Calculated properties

r2SCAN+rVV10 run on amorphous SiC:H dielectric whose H atomic fraction is 42% (represented by Si40C44H60), reaction Si-C + H2O → Si-OH + H-C of one molecule with one Si-C bond, at one 1.86 Å bond picked as typical, with the attacked Si bonded to 1 H and 3 C, and the leaving C to 4 Si at angles of 95°, 104° and 109° to the bond, before the molecule comes (remark: the glass is a bond-switching model) finished: QTAIM charge of the attacked Si center = 2.76 e, net Bader charge on the departing C = -2.66 e
r2SCAN+rVV10 run on a-SiCN:H (39 at.% H, Si36N22C28H54), reaction Si-H + H2 → Si-H + H2 of one molecule with one Si-H bond, at one 1.49 Å bond picked as typical, with the attacked Si bonded to 1 H, 1 N and 2 C, and the leaving H to 1 Si, with the molecule beside it, before it reacts (remark: the glass is a bond-switching model) finished: QTAIM charge of the attacked Si center = 2.83 e, net Bader charge on the departing H = -0.67 e, Bader charge q of the attacking H from the incoming molecule = 0.00 e, atoms-in-molecules (AIM) net charge of the transferred hydrogen = -0.01 e
r2SCAN+rVV10 run on porous OSG (SiCOH) with CH3/Si = 2/3 (Si27C18O45H54 cell), reaction Si-O + HBr → Si-Br + H-O of one molecule with one Si-O bond, in the reactant complex for cleavage of one typical Si–O bond (length 1.61 Å, Si–O–Si angle 143°, Si center bound to 4 O, departing O to 2 Si) (remark: the glass is a bond-switching model) finished: QTAIM charge of the attacked Si center = 3.27 e, net Bader charge on the departing O = -1.64 e, net Bader charge on the reacting molecule's Br = -0.23 e, atoms-in-molecules (AIM) net charge of the transferred hydrogen = 0.23 e
r2SCAN+rVV10 run on amorphous silicon oxycarbide with 9% C and no H (modelled as Si42C10O64), reaction Si-O + HCl → Si-Cl + H-O of one molecule with one Si-O bond, at one 1.7 Å bond picked for a low transition state, with the attacked Si bonded to 3 O and 1 C, and the leaving O to 2 Si at an angle of 125° to the bond, at the transition state (remark: the glass is a bond-switching model) finished: QTAIM charge of the attacked Si center = 3.00 e, net Bader charge on the departing O = -1.55 e, net Bader charge on the reacting molecule's Cl = -0.64 e, atoms-in-molecules (AIM) net charge of the transferred hydrogen = 0.62 e
r2SCAN+rVV10 run on a-Zn2SiO4, reaction Si-O + H2O → Si-OH + H-O of one molecule with one Si-O bond, at one 1.6 Å bond picked for a low transition state, with the attacked Si bonded to 4 O, and the leaving O to 1 Si and 1 Zn at an angle of 109° to the bond, before the molecule comes (remark: a learned potential made the glass) finished: QTAIM charge of the attacked Si center = 3.22 e, net Bader charge on the departing O = -1.50 e
r2SCAN+rVV10 run on a-Si2N2O, reaction Si-O + NH3 → Si-NH2 + H-O of one molecule with one Si-O bond, pre-reactive complex for attack on Si with 3 O and 1 N neighbours, at one 1.63 Å bond chosen for a low-lying transition state, the departing O joined to 2 Si at 120° to the bond (remark: a learned potential made the glass) finished: QTAIM charge of the attacked Si center = 3.20 e, net Bader charge on the departing O = -1.64 e, net Bader charge on the reacting molecule's N = -1.41 e, atoms-in-molecules (AIM) net charge of the transferred hydrogen = 0.49 e
r2SCAN+rVV10 run on amorphous SiOCN (hydrogen content 11 at.%, cell composition Si40O40N18C10H14), reaction Si-O + H2 → Si-H + H-O of one molecule with one Si-O bond, at one 1.68 Å bond picked for a low transition state, with the attacked Si bonded to 2 O, 1 N and 1 C, and the leaving O to 2 Si at an angle of 153° to the bond, before the molecule comes (remark: the glass is a bond-switching model) finished: QTAIM charge of the attacked Si center = 3.04 e, net Bader charge on the departing O = -1.63 e
r2SCAN+rVV10 run on amorphous silicon nitride with 20 at.% incorporated H (SiN:H, simulated as Si44N62H26), reaction Si-H + H2O → Si-OH + H2 of one molecule with one Si-H bond, at one 1.47 Å bond picked as typical, with the attacked Si bonded to 1 H and 3 N, and the leaving H to 1 Si, at the transition state (remark: the glass is a bond-switching model) finished: QTAIM charge of the attacked Si center = 3.06 e, net Bader charge on the departing H = -0.50 e, net Bader charge on the reacting molecule's O = -1.38 e, atoms-in-molecules (AIM) net charge of the transferred hydrogen = 0.43 e
r2SCAN+rVV10 run on a-SiO2, reaction Si-O + HF → Si-F + H-O of one molecule with one Si-O bond, at a representative 1.63 Å Si–O bond, attacked Si coordinated by 4 O, leaving O by 2 Si, Si–O–Si angle 126°, before adsorption of the molecule (remark: a learned potential made the glass) finished: QTAIM charge of the attacked Si center = 3.26 e, net Bader charge on the departing O = -1.63 e
r2SCAN+rVV10 run on fluorosilicate glass (SiOF) with 7% F (modelled as Si36F8O68), reaction Si-F + HBr → Si-Br + HF of one molecule with one Si-F bond, at one 1.58 Å bond picked as typical, with the attacked Si bonded to F at 1.58, O at 1.60, O at 1.60 and O at 1.63 Å, and the leaving F to 1 Si, before the molecule comes (remark: the glass is a bond-switching model) finished: QTAIM charge of the attacked Si center = 3.27 e, net Bader charge on the departing F = -0.84 e
r2SCAN+rVV10 run on low-k organosilicate glass (SiCOH) with a 1:3 CH3:Si ratio (Si30C10O55H30 supercell), reaction Si-O + NH3 → Si-NH2 + H-O of one molecule with one Si-O bond, product of attack on a representative 1.6 Å Si–O bond, attacked Si initially coordinated by 4 O, leaving O by 2 Si at 153° to that bond (remark: the glass is a bond-switching model) finished: QTAIM charge of the attacked Si center = 3.23 e, net Bader charge on the departing O = -1.51 e, net Bader charge on the reacting molecule's N = -1.64 e, atoms-in-molecules (AIM) net charge of the transferred hydrogen = 0.64 e
r2SCAN+rVV10 run on amorphous SiO2 with one OH group to six Si (modelled as Si36O75H6), reaction Si-O + H2 → Si-H + H-O of one molecule with one Si-O bond, at one 1.63 Å bond picked for a low transition state, with the attacked Si bonded to 4 O, and the leaving O to 2 Si at an angle of 138° to the bond, in the product (remark: the glass is a bond-switching model) finished: QTAIM charge of the attacked Si center = 3.12 e, net Bader charge on the departing O = -1.47 e, Bader charge q of the attacking H from the incoming molecule = -0.65 e, atoms-in-molecules (AIM) net charge of the transferred hydrogen = 0.66 e
r2SCAN+rVV10 run on organosilicate glass (SiCOH) with CH2 as a quarter of its bridges (modelled as Si32C16O48H32), reaction Si-O + NH3 → Si-NH2 + H-O of one molecule with one Si-O bond, at one 1.62 Å bond picked for a low product, with the attacked Si bonded to 4 O, and the leaving O to 2 Si at an angle of 131° to the bond, with the molecule beside it, before it reacts (remark: the glass is a bond-switching model) finished: QTAIM charge of the attacked Si center = 3.27 e, net Bader charge on the departing O = -1.64 e, net Bader charge on the reacting molecule's N = -1.18 e, atoms-in-molecules (AIM) net charge of the transferred hydrogen = 0.39 e
r2SCAN+rVV10 run on a-SiOₓ (x = 1.5, Si44O66 model), reaction Si-Si + NH3 → Si-NH2 + H-Si of one molecule with one Si-Si bond, at one 2.42 Å bond picked for a low transition state, with the attacked Si bonded to 2 O and 2 Si, and the leaving Si to 2 O and 2 Si at angles of 102°, 111° and 117° to the bond, before the molecule comes (remark: the glass is a bond-switching model) finished: QTAIM charge of the attacked Si center = 1.64 e, net Bader charge on the departing Si = 1.68 e
r2SCAN+rVV10 run on a-Si4O5N2, reaction Si-O + NH3 → Si-NH2 + H-O of one molecule with one Si-O bond, pre-reactive complex for attack on Si with 2 O and 2 N neighbours, at one 1.65 Å bond chosen for a low-lying transition state, the departing O joined to 2 Si at 91° to the bond (remark: a learned potential made the glass) finished: QTAIM charge of the attacked Si center = 3.17 e, net Bader charge on the departing O = -1.62 e, net Bader charge on the reacting molecule's N = -1.44 e, atoms-in-molecules (AIM) net charge of the transferred hydrogen = 0.44 e